DFT results

Crystal & Symmetry & System & Method & Remark & Mean distance from F to 4 Ge neighbours (for the defect's F) [Å] \\
\hline
diamond-cubic Ge & Fd-3m & interstitial F, at the measured lattice, charge -1, Td symmetry & DFT-PBEsol & the cell may be too small; may depend on the cell's size and k-points & 2.417 \\